Simulation summary

Within r²SCAN+rVV10//rev-vdW-DF2, NH$_{3}$* → NH$_{2}$* + H* on Ru(0001) precovered with 2.9 CH$_{2}$CHCH$_{2}$/nm² (slab area 1.02 × 10⁻¹⁴ cm² per cell) (remark: the same calculation in rev-vdW-DF2 missed its lab check on clean surfaces' barriers) is found to have an activation barrier from the adsorbed reactant of 1.01 eV, a reverse activation barrier from the separately adsorbed products of 1.63 eV and an energy of the transition state less that on the clean surface, both relative to the gas of 0.28 eV.

Within r²SCAN, polar o-HfO$_{2}$ co-doped on the cation sublattice with Ca (3.12%) and Ta (6.25%) (σ = 0, one Hf$_{29}$Ta$_{2}$CaO$_{64}$ SQS supercell, coherent polarization reversal with polar/spacer layer exchange) (remark: the same calculation in r2SCAN+rVV10 missed its lab check; another path to the same state is lower; real films switch at far lower fields) is found to have an intrinsic coercive field from the path's steepest slope (forward) of 14.7 MV/cm and an intrinsic coercive field from the path's steepest slope (backward) of 19.1 MV/cm.

A surface Si atom (bonded to 3 N, and to N of the adsorbate; 0.2 Å below the adsorbate-free surface's top heavy atom; Si-N 1.62 to 1.81 Å, Si-adsorbate N 1.87 Å) beside intact adsorbed Ta(NMe2)5 on bare β-Si$_{3}$N$_{4}$ (0001) surface (adsorbed at a surface density of 0.67 × 10¹⁴ per cm²) was studied in r²SCAN on r²SCAN+rVV10 geometries (remark: the surface is metastable, as it has a lower form; at best metastable, as a reacted form is lower), where its Bader charge of Si (ground state) equals 3.04 e and its Bader charge of Si (with the core hole, counting its charge) equals 2.91 e.

Within RPBE, a perfect crystal of L12 Al3Sc (normal tension on (111) at 0 K, lateral lattice clamped, no shear, smallest repeating cell (slip-free)) (remark: not checked against measurements) is found to have an ideal tensile strength (the highest normal stress) of 13.8 GPa.

Within r²SCAN, an O atom (bonded to 1 Ga and 2 Zn; 3.01 Å from the defect) at an O vacancy holding one H (charge +1; as H on metal; the missing O was bonded to 1 Ga and 3 Zn; nearest metals Zn at 1.7 Å, Zn at 2.1 Å, Zn at 2.2 Å, Ga at 3.0 Å and Zn at 3.4 Å) in amorphous Ga-Zn oxide (Ga:Zn = 1:5) (remark: such values missed their lab check; a learned potential made the glass) is found to have a quadrupole coupling C_Q of ¹⁷O of -4.63 MHz and a field-gradient asymmetry η of 0.78.

An O atom (neighbours Ga at 1.83 Å (which has 4 O), Zn at 1.97 Å (4 O), In at 2.08 Å (4 O)) in a-InGaZnO (In:Ga:Zn = 1:3:2) (defect-free, melt-quenched sample 7, broadened by 1 eV, energy scale aligned to the experimental peak of ZnO) was studied in LAK with a full core hole on r²SCAN geometries (remark: not checked against measurements; a learned potential made the glass), where its peak cross-section of the O K-edge absorption (1st of 3 peaks) equals 0.82 Mb, its peak cross-section of the O K-edge absorption (2nd of 3 peaks) equals 1.15 Mb and its peak cross-section of the O K-edge absorption (3rd of 3 peaks) equals 0.38 Mb.

Re on Pd's site in Pd2Si (space group P-62m) (the lowest of the inequivalent sites) was studied in optB86b-vdW on r²SCAN geometries (remark: not checked against measurements), where its solution energy (against bulk Re and bulk Pd) equals 2.29 eV.

Within harmonic transition-state theory on rev-vdW-DF2, the reaction Cu(P(CH3)3)* → Cu* + P(CH3)3* on Al/Cu-terminated η2-CuAl(001) (axes b < c < a) (remark: this method missed its lab check on barriers) is found to have a log10 of the forward rate constant in s⁻¹ (200 °C) of 3.8, a log10 of the forward rate constant in s⁻¹ (300 °C) of 5.4, a log10 of the forward rate constant in s⁻¹ (400 °C) of 6.4 and a log10 of the backward rate constant in s⁻¹ (300 °C, per site at unit coverages) of 8.2.

Within ωB97M-V/SMD//B3LYP-D4, the third transition state in the aqueous oxidation of the Si-As bond of SiH2(OH)-AsH2 (a cluster model of arsenic-doped silicon) by H2O2 with HCl (3 further explicit waters, etchant at 1 mol/L, its parts already together, multistep oxidation; at this point: As-O forms, Si-As breaks, O-O breaks and H transfer) is found to have a Si-As Wiberg bond order (bond to the leaving group) of 0.75, an intrinsic atomic orbital charge on the central Si of 1.04 e and an intrinsic atomic orbital charge on the leaving As of -0.16 e.

an O3≡Si• dangling bond near the SiO$_{2}$/Si$_{0.5}$Ge$_{0.5}$(001) interface, with the Si$_{0.5}$Ge$_{0.5}$ pseudomorphically strained to Si (3.6 Å into the amorphous SiO2 from interface 2, total charge 0, reaction: Si-Cl + H2O → Si-OH + HCl) was studied in HISS (remark: one path at one site in one model; not checked against measurements), where its reverse barrier equals 1.46 eV.

Within r²SCAN, an O atom (neighbours In at 2.11 Å (which has 5 O), In at 2.17 Å (6 O), In at 2.26 Å (5 O), Zn at 2.27 Å (5 O)) in In-Zn-O in the amorphous phase (In:Zn at. ratio 2:1) (pristine structure from quench run 5) (remark: not checked against measurements; a learned potential made the glass) is found to have an initial-state O 1s binding-energy shift (relative to its element's mean in the defect-free film) of -0.12 eV.

S on O's site next to interstitial O in α-quartz SiO2 (space group P3221) (in its lowest form at each charge) was studied in DD-r²SCAN (remark: not checked against measurements), where its transition level above valence band (+1/0) equals 4.09 eV, its pressure coefficient of the transition level's height above the valence band (+1/0) equals 33 meV/GPa and its pressure coefficient of the transition level's depth below the conduction band (+1/0) equals 96 meV/GPa.

Within HSE, a vacancy–P defect pair (VC–PSi) in 4H-SiC (space group P6$_{3}$mc, #186) (quasi-cubic (k) C and Si sites, total magnetic moment 1 μ_B for q = +2 and 0 μ_B for q = +1, metastable configuration for q = +1) (remark: such barriers missed their lab check, and real ones can be far lower) is found to have a classical capture barrier from the configuration-coordinate curves (electron capture at charge +2) of 2.36 eV, a Marcus capture barrier (electron capture at charge +2) of 1.67 eV, a classical capture barrier from the configuration-coordinate curves (hole capture at charge +1) of 0.14 eV and a Marcus capture barrier (hole capture at charge +1) of 0.14 eV.

Within r²SCAN, IrAl$_{3}$ (space group P6$_{3}$/mmc, #194) (structure type: Na$_{3}$As) is found to have a Bader charge of Ir (on the site beside 11 Al) of -5.70 e, a Bader charge of Al (on the site beside 4 Ir and 7 Al) of 1.89 e and a Bader charge of Al (on the site beside 3 Ir and 6 Al) of 1.93 e.

the CH$_{3}$CHC* → CH$_{2}$CHC* + H* step on Al-terminated D0₂₃-ZrAl$_{3}$(110) was studied in harmonic transition-state theory on RPBE//rev-vdW-DF2, where its log10 of the forward rate constant in s⁻¹ (200 °C) equals 0.8, its log10 of the forward rate constant in s⁻¹ (300 °C) equals 2.9, its log10 of the forward rate constant in s⁻¹ (400 °C) equals 4.4 and its log10 of the backward rate constant in s⁻¹ (300 °C, per site at unit coverages) equals 4.1.

Within transition-state theory on PBEsol with r²SCAN+rVV10's prefactor, a lone Sb adatom at a square-microfaceted A step on Zn(0001) (remark: the same calculation in r2SCAN+rVV10 missed its lab check on barriers) is found to have a rate per path of hopping on the terrace (25 °C) of 1.4e+10 s⁻¹ and a rate per path of hopping on the terrace (100 °C) of 3.9e+10 s⁻¹.

An In–F defect pair (InHf–FO) in baddeleyite-type HfO$_{2}$ (charge +1, spin 1/2, on the O site with 3 Hf at a mean 2.08 Å, about C1 symmetry, nucleus: O with 2 Hf at 2.04 to 2.10 Å and 1 In at 2.09 Å, 2.81 Å from the atom with the most spin) was studied in r²SCAN on HSE06 geometries (remark: in a test radical the isotropic part was over 25% off the all-electron value), where its isotropic ¹⁷O hyperfine coupling a equals -7.54 MHz and its axial ¹⁷O hyperfine coupling b (A∥ = a + 2b) equals -8.17 MHz.

A Ga atom (bonded to 5 O; 3.50 Å from the defect) at interstitial H (charge +1; as a hydroxyl; nearest metals Ga at 2.4 Å, Zn at 2.5 Å, Ga at 3.1 Å, Ga at 3.2 Å and Ga at 3.3 Å) in a-InGaZnO (In:Ga:Zn = 1:4:1) was studied in r²SCAN (remark: such values missed their lab check; a learned potential made the glass; includes a lasting rearrangement of the glass; the sign means little, as η is near 1), where its quadrupole coupling C_Q of ⁷¹Ga equals -6.7 MHz and its field-gradient asymmetry η equals 0.94.

Within rev-vdW-DF2, the Cl-transfer step from adsorbed SiCl$_{2}$ to the Rh(100) surface, SiCl$_{2}$* → SiCl* + Cl* (remark: not checked against measurements) is found to have a reaction energy (each species adsorbed separately) of -1.33 eV.

gaseous CoCp(PF3)⁺ (quartet, cation of: (cyclopentadienyl)(trifluorophosphine)cobalt) was studied in ωB97X-D3(BJ) (remark: a ground state's spin is unsure), where its zero-point energy equals 2.604 eV.

Within binary-encounter-Bethe (BEB) theory on G0W0 levels//ωB97X-D3(BJ), gaseous SiF3(OH) (name: trifluoro(hydroxy)silane) (remark: not checked against measurements) is found to have a total electron-impact ionization cross section at 200 eV of 6.67 Å², a total electron-impact ionization cross section at 500 eV of 4.39 Å² and a total electron-impact ionization cross section at 1000 eV of 2.79 Å².

oxygen interstitial close to the amorphous HfO$_{2}$/amorphous Al$_{2}$O$_{3}$ interface (5.1 Å from interface 2 in a-Al$_{2}$O$_{3}$, bonded to 2 O for q = +2 and to 3 Al for q = -2, E$_{F}$ at the VBM of a-HfO$_{2}$, relative to O$_{2}$ molecules) was studied in HISS (remark: one site in one model; its depth differs with its charge; not checked against measurements), where its formation energy (charge +2) equals -1.35 eV and its formation energy (charge +1) equals 0.05 eV.

Within r²SCAN with half a core hole, an O atom (neighbours Ga at 1.85 Å (which has 5 O), Ga at 1.87 Å (4 O), Ga at 2.02 Å (5 O); 1.45 Å from the defect) at an O vacancy (charge +2; the missing O was bonded to 3 Ga; nearest metals Ga at 1.8 Å, Ga at 2.0 Å, Ga at 2.4 Å, Ga at 3.2 Å and Ga at 3.2 Å) in Ga-Zn-O in the amorphous phase (Ga:Zn at. ratio 5:1) (1 eV smearing, energy calibration from the experimental ZnO peak position) (remark: such values missed their lab check; a learned potential made the glass) is found to have an onset of the O K-edge absorption (where the cross-section reaches 0.25 Mb) of 532.64 eV, a centroid of the O K-edge absorption (over 528 to 548 eV) of 539.47 eV, a peak energy of the O K-edge absorption (1st of 5 peaks) of 534.5 eV, a peak energy of the O K-edge absorption (2nd of 5 peaks) of 537.4 eV, a peak energy of the O K-edge absorption (3rd of 5 peaks) of 541.8 eV and a peak energy of the O K-edge absorption (4th of 5 peaks) of 543.4 eV.

A freestanding 0.63-nm-thick (110)-oriented thin film of TaC (space group Fm$\bar{3}$m, #225) (4-layer slab at 300 K, current in the [001] direction) was studied in PBEsol + non-self-consistent spin-orbit coupling on rescaled r²SCAN geometries (remark: not checked against measurements), where its ballistic conductance per width equals 5.45 G₀/nm, its ballistic conductance per cross-sectional area equals 0.672 ×10¹⁵ S/m², its ratio to the bulk's ballistic conductance per area equals 0.709 and its ratio to the bulk's conductivity (at the same constant relaxation time) equals 0.338.